{"compound": "hexagonal ZnTe", "space_group": "P63mc, #186", "method": "Boltzmann equation in r2SCAN+rVV10", "share of the lattice thermal conductivity that is tunnelling between modes at 300 K by the Boltzmann equation in r2SCAN [%]": 0.25, "ratio of the best direction's lattice thermal conductivity to the worst's at 300 K by the Boltzmann equation in r2SCAN": 1.03, "lattice thermal conductivity in its worst direction at 300 K by the Boltzmann equation in r2SCAN [W/(m K)]": 16.79, "mean width of the phonons, as a share of their frequency, at 300 K by the Boltzmann equation in r2SCAN [%]": 1.01, "mean lattice thermal conductivity in r2SCAN with dispersion forces at 300 K [W/(m K)]": 16.9, "measured": "ZnTe (F-43m): thermal conductivity 0.18 W/(cm K) (300 K, lattice part)"}